DFT results

4H-SiC in No. 186, Cl at the C position, 4H crystal, hexagonal (h) carbon lattice site, Q = +2, electron spin 1/2, roughly Cs defect geometry / hybrid DFT (HSE06) / net spin on all the C atoms: 0.27 electrons / net spin on all the Cl atoms: 0.02 electrons / net spin on all the Si atoms: 0.71 electrons
cubic diamond (C), C self-interstitial next to a H interstitial, q = 0, S = 1/2, approximate Cs symmetry / PBEsol on HSE06 geometries / net spin on all the C atoms: 1.00 electrons / net spin on all the H atoms: 0.00 electrons
c-Si, substitutional C dopant next to a substitutional Zn dopant, q = -1, S = 1/2, approximate Cs symmetry / hybrid DFT (HSE06) / net spin on all the C atoms: 0.01 electrons / net spin on all the Si atoms: 0.87 electrons / net spin on all the Zn atoms: 0.12 electrons
alpha-quartz SiO2 in No. 154, C at the O position next to P at the Si position, charge state +1, total spin 1, approximate point group C1 / r²SCAN on HSE06 geometries / net spin on all the C atoms: 1.67 electrons / net spin on all the O atoms: 0.27 electrons / net spin on all the P atoms: 0.05 electrons / net spin on all the Si atoms: 0.01 electrons
β-Si3N4, C at the N position next to C at the Si position, q = 0, S = 1/2, 3-fold coordinated N site with a mean Si–N distance of 1.73 Å, approximate Cs symmetry / DD-PBE0 on HSE06 geometries / net spin on all the C atoms: 0.74 electrons / net spin on all the N atoms: 0.21 electrons / net spin on all the Si atoms: 0.04 electrons